PBEsol gives trigonal Cd$_2$NiO$_3$ (P$\bar{3}$m1) a density of 7.956 g/cm^3, a mean NN distance of 2.224 Å, a lattice parameter a of 3.196 Å, a unit-cell parameter c of 7.822 Å and a mean Cd-site bond distance (CN = 6) of 2.336 Å.
r2SCAN gives tetragonal ZrNbW$_4$Cr$_2$N$_4$ (I4mm) (-2.4% uniaxial strain along [001]) an average volume per atom of 11.6 Å^3/atom.
r2SCAN gives tetragonal ordered ZnGe$_{0.5}$Si$_{0.5}$As$_2$ (I$\bar{4}$2m) an E$_{form}$ of -0.22 eV atom⁻¹.
HISS gives Ti9O17 (P-1) a mean density of states in a window of roughly ±0.4 eV centred on E$_F$ of 0.286 states/eV per atom.
mBEEF predicts that cubic Y$_2$AuMg (Fm$\bar{3}$m) (-1% biaxial strain in the (111) plane) has an average volume per atom of 24.4 Å^3/atom.
r2SCAN predicts that Sc4Pd2AgIn (R-3m) (-1% biaxial strain in the (11-20) plane) has a mean density of states in a window of roughly ±0.2 eV centred on E$_F$ of 0.626 states/eV per atom, a strain energy of 1.900 meV/atom and a half-trace of the in-plane stress tensor (compression negative) of -1.530 GPa.
PBEsol gives tetragonal Ir$_4$Co$_5$Ni (P4/mmm) a mean density of states in a window of roughly ±0.2 eV centred on E$_F$ of 1.303 states/eV per atom, a spin polarisation near the Fermi level of -16.95 % and a maximum local spin moment of 1.412 μB.
HSE06 gives LiCa2RuO6 (I4/m) (+1.6% uniaxial strain along [110]) (remark: doubtful: the cells may differ in a second way, such as a distortion that only some of them made, so their differences needn't come from the stated change) an average volume per atom of 11.1 Å^3/atom.
PBEsol+DMFT gives tetragonal TiRhCoTl (I$\bar{4}$m2) a maximum long-time d-shell magnetic moment in the paramagnetic phase of 0.723 μB, a maximum equal-time d-shell moment of 1.565 μB and a QP mass enhancement of 2.024.
r2SCAN predicts that monoclinic WTiSn$_2$Se$_8$ (C2/m) (+0.5% biaxial strain in the (001) plane) has an average volume per atom of 25.9 Å^3/atom.
LAK gives B2 RhAl (Pm-3m) (+1.5% biaxial strain in the (001) plane) an average volume per atom of 13.9 Å^3/atom.
r2SCAN gives orthorhombic WCoGe (Pnma) (on the lattice of TiCoGe) a mean NN distance of 2.412 Å and a mean W-site bond distance (CN = 8) of 2.722 Å.
r2SCAN predicts that tetragonal K$_2$HgSiSe$_4$ (I$\bar{4}$2m) has an elastic-constant Debye temperature T$_D$ of 178.6 K.
PBEsol predicts that tetragonal NbMoW$_2$Ru$_4$Co$_8$ (I4mm) (at 7.5 GPa) has an average volume per atom of 12.0 Å^3/atom.
r²SCAN+D3(BJ) gives monoclinic ordered Hf$_{0.5}$Ti$_{0.5}$S$_{0.5}$Se$_{1.5}$ (Pm) (+3% shear strain between [010] and [100]) a mean NN distance of 2.518 Å, a d$_{min}$(Se–first shell) of 2.562 Å and a longest Se bond length in the first coordination shell of 2.651 Å.
r2SCAN predicts that Bi3GaS3Te3 (Pm) has a median optical transition energy E$_{med}$ of 3.119 eV.